Calculated properties

Cl-terminated Si(001)-(2×1) except at the reaction site, reaction H2Se(g) → SeH* + H* (dissociative adsorption) at the two atoms of one dimer (bare Si and bare Si), 2.36 nm² simulation cell by transition-state theory on HSE06-D3(BJ)//r2SCAN+rVV10 (remark: r2SCAN+rVV10 missed its lab check on barriers) → log10[k(400 °C)/s⁻¹], starting from the adsorbed state 11.6, log10[k(600 °C)/s⁻¹], starting from the adsorbed state 11.8, log10[k(800 °C)/s⁻¹], starting from the adsorbed state 12.0, log10[k(1000 °C)/s⁻¹], starting from the adsorbed state 12.1
amorphous SiO2 with 4.1 OH per nm², etch step (*O)3SiF + HF(g) + iPrOH(g) → (*O)2SiF2 + *OH + CH3(CH(CH3)(OH))(g) (HF breaking the Si-O back bond, with iPrOH as the proton's relay), at the Si that starts bonded to F at 1.58, O at 1.60, O at 1.61 and O at 1.63 Å, whose 1.61 Å bond breaks, 1.45 nm² cell by transition-state theory on rev-vdW-DF2//r2SCAN+rVV10 (remark: r2SCAN+rVV10 missed its lab check on barriers; one patch of a glass that a learned potential made; one site of one small amorphous model; the reference surface relaxed to a lower form; the surface is metastable, as it has a lower form) → log base 10 of the per-second reaction rate constant of the adsorbed species at 25 °C -2.8, log base 10 of the per-second reaction rate constant of the adsorbed species at 250 °C 3.6, log base 10 of the per-second reaction rate constant of the adsorbed species at 600 °C 6.9
otherwise bare Si(001)-(2×1), reaction SiH2Cl* → SiH2* + Cl* (decomposition of an adsorbed fragment; the group's Cl moves to a surface Si atom that is three or more bonds from its site, and its Si atom bonds to a surface Si atom that is two bonds from its site) at the two atoms of one dimer (Si-SiH2Cl and Ge-Cl), 2.36 nm² simulation cell by transition-state theory on HSE06-D3(BJ)//r2SCAN+rVV10 (remark: r2SCAN+rVV10 missed its lab check on barriers; a lower path may exist; a state with two lone dangling bonds may have a lower, spin-polarized form) → log10(k/s⁻¹) at 400 °C 7.1, log10(k/s⁻¹) at 600 °C 8.2, log10(k/s⁻¹) at 800 °C 8.9, log10(k/s⁻¹) at 1000 °C 9.3